compound & space group & case & theory & calculated minimum direct band gap [eV] \\
\hline
trigonal GaO$_3$Sn & No. 162 & - & DD-r²SCANH & 3.742 \\
monoclinic C$_{18}$H$_{14}$N$_2$S$_4$ & No. 14 & -0.5% (100) biaxial strain & rVV10 & 2.293 \\
cubic Cs$_3$Te$_4$V & No. 217 & - & HSE03 & 1.534 \\
triclinic C$_{28}$H$_{30}$O$_2$S$_2$ & No. 2 & - & DFT-LDA & 0.754 \\